First-principles data

We ran DFT-HSE06 on GaAlBaSe₄ [Ama2] (remark: doubtful: it includes the strain energy of another functional's geometry) and found that its energy of mixing ΔE_mix (reference states: BaGa₂Se₄ and BaAl₂Se₄, both in space group Cccm) is 1.063 meV per atom.